Calculated properties

Q: What does B3LYP-D4/C-PCM give for the aqueous cleavage of the Ge-H bond of GeH(GeH3)2-H (a cluster model of germanium) by acid hydrolysis with H3O⁺ (3 further explicit waters, etchant at 1 mol/L, direct path with no adduct) (remark: this method missed its lab check; ωB97M-V's barriers for Ge and SiGe are far above those from measured etch rates)?
A: The increase in Gibbs energy at 25 °C across the pair of points setting the barrier in ωB97M-V is 137.4 kJ/mol.

Q: What does r2SCAN with a full core hole give for an O atom (of a hydroxyl; neighbours Zn at 2.11 Å (which has 4 O), In at 2.24 Å (5 O), Zn at 2.25 Å (4 O); H at 0.975 Å; 0.98 Å from the defect) at interstitial H (charge +1; as a hydroxyl; nearest metals Zn at 2.4 Å, Zn at 2.4 Å, Ga at 2.7 Å, In at 2.9 Å and Zn at 3.4 Å) in amorphous InGaZnO4 of low density (4.75 g/cm³) (1 eV broadening, energy scale calibrated to ZnO's measured peak) (remark: such values missed their lab check; a learned potential made the glass)?
A: The photon energy at which the O K-edge absorption cross section first reaches 0.25 Mb is 533.25 eV, the absorption-weighted mean photon energy ⟨E⟩ at the O K edge from 528 to 548 eV is 538.98 eV, the E$_{peak}$ (O K-edge XAS, peak 1 of 2) is 536.0 eV and the photon energy of O K-edge absorption peak 2 of 2 is 538.7 eV.

Q: What does rev-vdW-DF2 give for C adatom overlayer on Al/Co-terminated CoAl(110) (surface cell area 0.91 nm²) (remark: not checked against measurements)?
A: The E$_{form}$ per adsorbate (mean, 1.1 nm⁻², reference states CH$_4$(g), H$_2$(g)) is 1.47 eV, the E$_{form}$ per adsorbate (mean, 4.4 nm⁻², reference states CH$_4$(g), H$_2$(g)) is 1.63 eV, the E$_{form}$ per adsorbate (mean, 5.5 nm⁻², reference states CH$_4$(g), H$_2$(g)) is 1.91 eV and the E$_{form}$ per adsorbate (mean, 6.6 nm⁻², reference states CH$_4$(g), H$_2$(g)) is 2.10 eV.

Q: What does LAK on r2SCAN geometries give for an O atom (neighbours Ga at 1.82 Å (which has 4 O), Ga at 1.94 Å (5 O), Ga at 1.95 Å (4 O); 4.22 Å from the defect) at an O vacancy holding one H (charge 0; as H on metal; the missing O was bonded to 1 In and 3 Ga; nearest metals Ga at 1.8 Å, Ga at 2.0 Å, Ga at 2.4 Å, In at 2.5 Å and Ga at 3.3 Å) in amorphous multicomponent oxide with In, Ga and Zn cations in a mole ratio of 1:4:1 (remark: not checked against measurements; a learned potential made the glass; this form is never the stable one in HSE06)?
A: The isotropic component of the ¹⁷O hyperfine tensor is -84.0 MHz, the ¹⁷O hyperfine coupling A$_{xx}$ (smallest-magnitude principal value) is -71.0 MHz, the ¹⁷O HFC tensor principal value of intermediate magnitude is -72.0 MHz and the largest-magnitude principal value of the ¹⁷O hyperfine tensor is -107 MHz.

Task: estimate the harmonic transition-state theory on rev-vdW-DF2 result for detachment of the CCHCHCHCH ring from Mo(cyclo[CCHCHCHCH])(CH$_2$CHCH$_2$)(CO)$_2$* on Mo(111), with the ring and Mo(CH$_2$CHCH$_2$)(CO)$_2$ both remaining adsorbed (remark: this method missed its lab check on barriers; the saddle has no imaginary mode on a rigid slab; the barrier may be far too high, as the path may not begin at the reactant's lowest pose).
Answer: log10 of the forward rate constant in s⁻¹ at 200 °C 9.0, log10 of the forward rate constant in s⁻¹ at 300 °C 9.7, log10 of the forward rate constant in s⁻¹ at 400 °C 10.2 and log10 k$_b$ (s⁻¹ per site, unit coverages) at 300 °C 1.4

Task: estimate the r2SCAN + T-matrix and Boltzmann transport result for the point defect Fe$_{\mathrm{Hf}}$ in baddeleyite-type HfO$_2$ (defect conc. 1E20/cm3, q = -1, 5 unpaired e⁻, directional avg., excl. free-carrier scattering) (remark: this method missed its lab check on dopants that give free carriers; the defect's scattering is probably a little low; leaves out scattering by the defect's spin or reorientation; the host's anharmonic force constants fit less well than usual).
Answer: lattice thermal conductivity κ$_L$ at room temperature including only the force-constant perturbation of the defect 10.6 W m⁻¹ K⁻¹

Task: estimate the G0W0 from r2SCAN + r2SCAN relaxation energies result for the point defect Ca$_{\mathrm{C}}$ in zinc-blende SiC (remark: an unsure finite-size correction; not converged with the cell's size; not checked against measurements).
Answer: (4+/3+) defect level above the top of the valence band 0.29 eV and (3+/2+) defect level above the top of the valence band 0.93 eV

Q: What does PBE0-D3(BJ)/SMD//B3LYP-D4 give for the cleavage of the Si-N bond in Si(NH$_2$)$_2$(OH)-NHSiH$_3$ (Si3N4 cluster model) by aqueous HF in the presence of H$_3$PO$_4$ (3 extra explicit H2O, [preassociated etchant] = 1 M, associative alternative to the lowest-energy path found) (remark: this method missed its lab check; ωB97M-V's Si-N barriers are far below those from measured etch rates)?
A: The Gibbs free energy barrier at 25 °C (largest rise from the reactants or any preceding minimum) is 67.2 kJ/mol.

Q: What does rev-vdW-DF2 with HSE06 band edges give for Ta on In's site in wurtzite InN (P63mc) (with the pure elements as reservoirs) (remark: an unsure finite-size correction; not checked against measurements)?
A: The defect formation energy at mid-gap is -4.80 eV and the defect charge state q (E$_F$ at midgap) is 2 e.

Task: estimate the rev-vdW-DF2 result for the reaction Rh(cod)(Cp)* + O* → Rh(Cp)* + cyclo[CH(O)CH2CH2CHCHCH2CH2CH]* on Rh(111) (cod: 1,5-cyclooctadiene) (remark: this method puts whole depositions too far uphill).
Answer: surface reaction energy ΔE, each adsorbate in its own cell -0.60 eV

Task: estimate the HSE06 (partly with r2SCAN force constants) + T-matrix and Boltzmann transport result for interstitial O in wurtzite AlN (P63mc) (charge +1, 1 unpaired electron, no free-carrier scattering, 1e20 defects/cm³, averaged over directions) (remark: the same calculation in r2SCAN missed its lab check on dopants that give free carriers; the defect's scattering is probably a little low; leaves out scattering by the defect's spin or reorientation).
Answer: relative lowering of the 300 K lattice thermal conductivity 45 % and defect-induced thermal resistivity at room temperature 2.4 m K/kW

Task: estimate the ωB97M-V//ωB97X-D3(BJ) result for the gas-phase dissociation SnMe3Ph⁺ → SnMe2Ph⁺ + CH3 (remark: not checked against measurements).
Answer: 0 K dissociation energy 0.66 eV